First-principles data

Compound & Space group & Case & Functional & Remark & Result \\
\hline
KTaAs2 & I-42d & - & evGW0@r²SCAN & - & theoretical band gap 1.19 eV \\
Cs2SrPbBi2 & P-4m2 & - & PBEsol+D3 & - & cell volume per atom 44.7 Å³/atom \\
nickel stannate & R-3 & uniaxial strain ε = -0.75% along [11-20] & HSE06 & - & theoretical band gap 3.37 eV \\
GaAl4PSb4 & R3m & ε_biax = +1% in the (0001) plane & PBEsol & without LO-TO splitting & highest optical phonon frequency at Γ 411 cm-1 \\